Simulation summary

r²SCAN + SOC + Boltzmann transport with a constant mean free path run on La1 Rh3 (P6_3/mmc), at the r2SCAN equilibrium geometry (remark: not checked against measurements) finished: transverse orbital magnetoresistance ratio averaged over three axes for field times mean free path of 100 T nm = 5.6 %, transverse orbital magnetoresistance ratio averaged over three axes for field times mean free path of 1000 T nm = 110 %, three-axis-averaged longitudinal orbital magnetoresistance at Bλ = 100 T·nm = 1.5 %, three-axis-averaged longitudinal orbital magnetoresistance at Bλ = 1000 T·nm = 15 %
HSE06 on r²SCAN geometries run on a-InGaZnO (In:Ga:Zn = 1:2:1), O atom (bonded to 1 Ga and 3 Zn at 1.86 to 2.14 Å), pristine, quenched model 1 (remark: such values missed their lab check; a learned potential made the glass) finished: C_Q(¹⁷O) = -2.55 MHz
rev-vdW-DF2 run on Ni on Se's site in free-standing monolayer 2H-WSe2 (remark: not checked against measurements) finished: formation energy when neutral (from fcc Ni and solid Se) = 3.02 eV
DFT-HSE06 run on tetragonal Mo2N (remark: not checked against measurements; the lattice has imaginary phonons at 295 K in one or more functionals) finished: ρ₀λ product along a (constant mean free path approximation) = 8.23 ×10⁻¹⁶ Ω m², ρ₀λ product along c (constant mean free path approximation) = 8.98 ×10⁻¹⁶ Ω m², directionally averaged resistivity–mean free path product, constant-λ approximation = 8.46 ×10⁻¹⁶ Ω m²
PBEsol ΔSCF on HSE06 geometries run on nitrided GeO2 on Ge(001), Ge atom (bonded to 1 O at 1.78 Å and 3 Ge at 2.44 to 2.49 Å; 0.8 Å into the Ge from the interface) in a stack (remark: atoms' shifts narrowly missed their lab check; one small model of the interface) finished: ΔBE(Ge 2p) vs. the mean in the Ge interior = 0.45 eV, initial-state shift ΔE_B of the Ge 2p level relative to its mean in the interior of the germanium = 0.13 eV, final-state contribution to the Ge 2p core-level shift relative to the mean line inside the germanium = 0.32 eV
r²SCAN on r²SCAN+rVV10 geometries run on clean NiSi(010) surface (indexed in Pnma with b as the shortest axis), intact adsorbed SOCl2, coverage 0.89 × 10¹⁴ cm⁻² (remark: the thin slab distorts; the surface is metastable, as it has a lower form; at best metastable, as a reacted form is lower) finished: work function (WF) of the surface with the adsorbed species = 4.94 eV
r²SCAN+rVV10//rev-vdW-DF2 run on decomposition of chemisorbed or physisorbed CH3F to surface-bound CH3 and F on Al/Ni-terminated NiAl(110) (remark: not checked against measurements) finished: ΔE_rxn (species adsorbed separately) = -1.24 eV
r²SCAN with semicore states run on a-InGaZnO (In:Ga:Zn = 1:1:4), Zn atom (bonded to 4 O at 1.91 to 2.04 Å) (the higher in coupling of 2 such), pristine, quenched model 3 (remark: such values missed their lab check; a learned potential made the glass) finished: C_Q (e²qQ/h) of ⁶⁷Zn = 20.7 MHz
rev-vdW-DF2 run on elementary step Si3H8(ads) + F(ads) → SiH3SiH2SiH2(ads) + HF(ads) on C54-TiSi2(111) with Si termination (remark: this method missed its lab check) finished: activation energy E_a (reference: reactants adsorbed separately) = 1.47 eV
r²SCAN+rVV10 run on wurtzite GaN co-doped with Li (4.17% of cation sites) and Hf (8.33% of cation sites), stress-free, Ga42Hf4Li2N48 SQS supercell, one configuration, monodomain (remark: not checked against measurements) finished: piezoelectric modulus e33 = 1.02 C/m2, piezoelectric modulus e31 = -0.46 C/m2, piezoelectric modulus e15 = -0.29 C/m2, effective e31 of a clamped film = -0.78 C/m2
r²SCAN with half a core hole run on amorphous InGaZnO4 (cooled at 3 K/ps), O atom (neighbours Ga at 1.81 Å (which has 4 O), Ga at 1.84 Å (4 O), Zn at 1.92 Å (4 O)), defect-free, quenched sample 4, 1 eV broadening, energy scale calibrated to ZnO's measured peak (remark: not checked against measurements; a learned potential made the glass) finished: O K-edge absorption cross section at the 1st of 3 peaks = 1.26 Mb, O K-edge absorption cross section at the 2nd of 3 peaks = 1.04 Mb, O K-edge XANES intensity at the top of peak 3 of 3 (as a cross section) = 0.56 Mb
r²SCAN-D4//ωB97X-D3(BJ) run on gaseous WEtCl5, name: pentachloro(ethyl)tungsten (remark: not checked against measurements) finished: vertical ionisation energy (VIE) = 9.45 eV, adiabatic ionisation energy to the rearranged cation = 7.42 eV, vertical electron affinity = 3.14 eV, adiabatic electron affinity E_ea = 3.49 eV, VDE (anion) = 3.60 eV
PBE0-D3(BJ)/SMD//B3LYP-D4 run on H3PO4 attack on SiH(NH2)2–NHSiH3 (molecular model of hydrogen-rich SiN_x or polysilazane) in water with cleavage of the Si–N bond, 3 additional explicit water molecules, 1 M etchant, associative mechanism (remark: this method missed its lab check; the change with temperature is unreliable; probably overstates the barrier, as another protonated group would leave first; ωB97M-V's Si-N barriers are far below those from measured etch rates) finished: log10 of the Eyring rate constant per bond (s⁻¹) at 80 °C and 1 M etchant = 9.3, log10 of the Eyring rate constant per bond (s⁻¹) at 160 °C and 1 M etchant = 9.4
PBEsol ΔSCF on r²SCAN+rVV10 geometries run on gaseous pentamethoxotantalum (Ta(OMe)5), C atom (bonded to 3 H and O; one of 5 alike), isolated gas-phase molecule (remark: its lab check passed, but lacked some of these elements) finished: C 1s XPS binding energy on the vacuum scale with single-line experimental calibration = 291.76 eV, C 1s binding energy shift relative to C bonded to 4 H in gas-phase CH4 = 0.92 eV
PBE0-D3(BJ)/SMD//B3LYP-D4 run on the aqueous cleavage of the Si-Si bond of Si(OH)3-SiH3 (a cluster model of silicon) by HF2⁻, 4 further explicit waters, etchant at 1 mol/L, an alternative to the lowest path found, associative path (remark: this method missed its lab check) finished: Δ‡G at 25 °C (greatest increase from the reactants or any preceding local minimum) = 53.2 kJ/mol
rev-vdW-DF2 on r²SCAN+rVV10 geometries run on Zn adatom on free-standing h-BN monolayer containing a four-atom nanopore (one N and its three nearest neighbours) with one H attached to each of its 6 rim atoms (remark: not checked against measurements) finished: out-of-plane migration barrier through the layer from the landing site = 1.67 eV